DFT results

| compound | space group | theory | result |
|---|---|---|---|
| C₁₄H₁₇NO | No. 2 | r²SCAN+rVV10 | EFG V_zz (O) 19.9 ×10²¹ V/m²; η of the EFG at O 0.64; O NQCC (absolute value) 12.3 MHz; position of the highest-frequency peak in the oxygen NQR spectrum 3.47 MHz; EFG V_zz (N) -10.1 ×10²¹ V/m²; η of the EFG at N 0.83 |
| ordered Mg₀.₇₅Zn₀.₂₅Cu₂ | No. 160 | r2SCAN | ħω_p (intraband, unscreened) 6.74 eV; minimum unscreened ħω_p over polarizations 6.63 eV; lowest-energy plasmon 11.16 eV; localized surface plasmon resonance quality factor −ε_1/ε_2 at 633 nm 1.3; solar absorptance at zero transmittance 18 %; fraction of daylight transmitted by a 10-nm-thick film 36 % |
| Y₂ScCu₆ | No. 191 | r2SCAN | width of the hyperbolic region 0.00 eV; average interband ε₂ between 800 and 2500 nm 42 |
| CaCu₉Sn₂ | No. 127 | r2SCAN | Drude plasma energy ħΩ_p 3.63 eV; v_F,rms 4.78 ×10⁵ m/s; interconnect figure of merit ρλ 19.6 ×10⁻¹⁶ Ω m²; smallest principal plasma frequency 3.22 eV; maximum Drude plasma frequency 4.34 eV; best-axis ρλ 14.6 ×10⁻¹⁶ Ω m² |
| RbNa5Be8O11 | P-1 | r²SCAN shifted to the HSE06 gap | refractive index at 589 nm in a direction 53° from the b axis 1.58; principal refractive index at 589 nm (38° from a) 1.58; refractive index n for 589 nm light polarised at 21° to the c axis 1.61 |
| RbNa2SbCl6 | R3 | r²SCAN+rVV10 | E_form -1.7 eV per atom |
| MgCoAl₄ | No. 51 | r2SCAN | Co NQCC (absolute value) 19.8 MHz; position of the highest-frequency peak in the cobalt NQR spectrum 3.86 MHz |
| KAg₃Cd(CN)₆ | No. 149 | r2SCAN | EFG V_zz (K) 0.50 ×10²¹ V/m²; η of the EFG at K 0.00; K NQCC (absolute value) 0.729 MHz; position of the highest-frequency peak in the potassium NQR spectrum 0.364 MHz; EFG V_zz (Ag) -33.3 ×10²¹ V/m²; η of the EFG at Ag 0.03 |